Relaxed structures from a DFT study of the reaction InCH3(g) → InCH3* (adsorption of a growth species) on clean AlAs(001)-c(4×4)β

They can include metastable forms, forms that only their symmetry keeps from distorting, and reference structures, such as a clean host or a free molecule. Many lattices were held, and may come from another functional. Learned potentials proposed many of the starting structures, and made any amorphous part.

A slab (24 Al, 38 As, 1 C, 15 H and 1 In atoms), relaxed in r2SCAN+rVV10 with the first 28 atoms held:
79
Lattice="11.331 0 0 0 11.331 0 0 0 27.5" pbc="T T F"
H 0.594 0.594 6
H 6.259 0.594 6
H 2.239 2.239 6
H 7.904 2.239 6
H 5.072 5.072 6
H 10.737 5.072 6
H 0.594 6.259 6
H 6.259 6.259 6
H 2.239 7.904 6
H 7.904 7.904 6
H 5.072 10.737 6
H 10.737 10.737 6
As 1.416 1.416 6.994
As 7.082 1.416 6.994
As 4.249 4.249 6.994
As 9.915 4.249 6.994
As 1.416 7.082 6.994
As 7.082 7.082 6.994
As 4.249 9.915 6.994
As 9.915 9.915 6.994
Al 2.833 0 8.41
Al 8.498 0 8.41
Al 0 2.833 8.41
Al 5.665 2.833 8.41
Al 2.833 5.665 8.41
Al 8.498 5.665 8.41
Al 0 8.498 8.41
Al 5.665 8.498 8.41
As 9.884 1.443 9.83
As 4.248 1.473 9.82
As 7.099 4.225 9.825
As 1.462 4.253 9.829
As 4.238 7.09 9.823
As 9.913 7.134 9.824
As 1.43 9.889 9.82
As 7.145 9.898 9.821
Al 5.746 0.064 11.169
Al 0.042 5.722 11.213
Al 5.673 5.661 11.234
Al 2.858 8.512 11.239
Al 11.325 11.329 11.217
Al 2.93 2.933 11.278
Al 8.532 2.885 11.279
Al 8.596 8.581 11.293
As 1.441 1.464 12.514
As 4.295 9.986 12.492
As 9.921 4.361 12.589
As 7.155 7.079 12.568
As 7.122 1.44 12.714
As 1.462 7.108 12.717
As 4.327 4.289 12.81
As 9.989 9.95 12.805
Al 5.701 8.549 13.801
Al 2.892 0.046 13.874
Al 0.02 2.917 13.879
Al 8.54 5.718 14.083
Al 8.609 0.13 14.186
Al 5.774 2.849 14.239
Al 2.783 5.633 14.194
Al 0.061 8.469 14.236
As 4.294 7.337 15.37
As 6.922 9.949 15.369
As 4.094 1.426 15.483
As 10.146 1.557 15.507
As 1.385 4.082 15.531
As 1.519 10.137 15.46
As 7.165 4.39 15.607
As 9.853 7.095 15.619
In 1.426 1.406 16.624
As 9.068 3.363 16.804
As 10.896 5.185 16.796
As 3.322 9.121 16.778
As 5.142 10.947 16.767
As 5.893 6.699 17.094
As 7.541 8.357 17.104
C 1.48 1.446 18.785
H 2.499 1.663 19.107
H 0.805 2.228 19.134
H 1.159 0.477 19.168

A slab (24 Al, 38 As, 1 C, 15 H and 1 In atoms), relaxed in r2SCAN+rVV10 with the first 28 atoms held:
79
Lattice="11.331 0 0 0 11.331 0 0 0 27.5" pbc="T T F"
H 0.594 0.594 6
H 6.259 0.594 6
H 2.239 2.239 6
H 7.904 2.239 6
H 5.072 5.072 6
H 10.737 5.072 6
H 0.594 6.259 6
H 6.259 6.259 6
H 2.239 7.904 6
H 7.904 7.904 6
H 5.072 10.737 6
H 10.737 10.737 6
As 1.416 1.416 6.994
As 7.082 1.416 6.994
As 4.249 4.249 6.994
As 9.915 4.249 6.994
As 1.416 7.082 6.994
As 7.082 7.082 6.994
As 4.249 9.915 6.994
As 9.915 9.915 6.994
Al 2.833 0 8.41
Al 8.498 0 8.41
Al 0 2.833 8.41
Al 5.665 2.833 8.41
Al 2.833 5.665 8.41
Al 8.498 5.665 8.41
Al 0 8.498 8.41
Al 5.665 8.498 8.41
As 9.904 1.447 9.836
As 4.224 1.464 9.825
As 1.464 4.223 9.825
As 7.105 4.232 9.817
As 4.232 7.105 9.817
As 9.911 7.124 9.814
As 1.448 9.904 9.836
As 7.124 9.911 9.815
Al 0.042 0.042 11.24
Al 5.677 0.019 11.184
Al 5.621 5.62 11.212
Al 0.019 5.676 11.184
Al 8.619 8.618 11.249
Al 2.911 2.91 11.313
Al 8.554 2.906 11.265
Al 2.906 8.554 11.264
As 7.115 7.114 12.444
As 7.052 1.486 12.58
As 1.486 7.052 12.579
As 1.464 1.463 12.657
As 9.975 4.302 12.676
As 4.302 9.976 12.676
As 4.28 4.279 12.824
As 10.002 10.001 12.772
Al 8.462 5.768 13.914
Al 5.769 8.463 13.912
Al 8.502 0.212 14.027
Al 0.213 8.502 14.027
Al 2.944 0.13 14.103
Al 0.131 2.944 14.101
Al 5.655 2.716 14.204
Al 2.717 5.655 14.203
As 9.906 7.165 15.32
As 7.167 9.905 15.32
As 7.099 4.364 15.373
As 4.366 7.098 15.371
As 9.921 1.598 15.479
As 1.599 9.919 15.482
As 4.225 1.411 15.739
As 1.412 4.224 15.737
As 5.213 5.212 16.668
As 8.958 3.487 16.805
As 10.799 5.325 16.779
As 8.813 8.811 16.829
As 3.49 8.955 16.805
As 5.327 10.798 16.78
In 10.783 10.782 16.958
H 0.735 0.762 18.955
C 11.301 11.314 18.991
H 10.421 0.361 19.512
H 0.36 10.442 19.516

A slab (24 Al, 38 As, 1 C, 15 H and 1 In atoms), relaxed in r2SCAN+rVV10 with the first 28 atoms held:
79
Lattice="11.331 0 0 0 11.331 0 0 0 27.5" pbc="T T F"
H 0.594 0.594 6
H 6.259 0.594 6
H 2.239 2.239 6
H 7.904 2.239 6
H 5.072 5.072 6
H 10.737 5.072 6
H 0.594 6.259 6
H 6.259 6.259 6
H 2.239 7.904 6
H 7.904 7.904 6
H 5.072 10.737 6
H 10.737 10.737 6
As 1.416 1.416 6.994
As 7.082 1.416 6.994
As 4.249 4.249 6.994
As 9.915 4.249 6.994
As 1.416 7.082 6.994
As 7.082 7.082 6.994
As 4.249 9.915 6.994
As 9.915 9.915 6.994
Al 2.833 0 8.41
Al 8.498 0 8.41
Al 0 2.833 8.41
Al 5.665 2.833 8.41
Al 2.833 5.665 8.41
Al 8.498 5.665 8.41
Al 0 8.498 8.41
Al 5.665 8.498 8.41
As 9.914 1.441 9.826
As 4.236 1.455 9.835
As 1.456 4.235 9.835
As 7.111 4.226 9.815
As 4.226 7.11 9.815
As 9.904 7.13 9.818
As 1.441 9.914 9.825
As 7.13 9.904 9.819
Al 5.7 0.016 11.202
Al 8.576 2.905 11.248
Al 5.635 5.635 11.188
Al 0.016 5.7 11.201
Al 2.905 8.577 11.248
Al 0.013 0.012 11.251
Al 2.882 2.881 11.299
Al 8.633 8.632 11.273
As 7.118 7.116 12.446
As 7.176 1.415 12.581
As 1.415 7.177 12.58
As 1.439 1.438 12.655
As 9.975 4.301 12.679
As 4.302 9.975 12.679
As 4.274 4.273 12.774
As 9.997 9.997 12.822
Al 8.48 5.785 13.917
Al 5.787 8.478 13.916
Al 5.742 2.704 14.032
Al 2.703 5.741 14.029
Al 11.306 2.787 14.1
Al 2.788 11.305 14.102
Al 8.59 0.201 14.2
Al 0.201 8.59 14.2
As 7.092 4.331 15.324
As 4.333 7.089 15.32
As 9.88 7.154 15.376
As 7.157 9.878 15.375
As 4.316 1.328 15.488
As 1.33 4.314 15.485
As 10.018 1.511 15.731
As 1.513 10.016 15.732
As 9.047 9.044 16.671
As 8.929 3.449 16.79
As 10.769 5.29 16.802
As 5.441 5.44 16.819
As 3.452 8.924 16.787
As 5.292 10.764 16.8
In 3.471 3.469 16.971
H 2.082 2.372 19.028
C 2.973 3.001 19.024
H 3.8 2.469 19.494
H 2.774 3.923 19.57
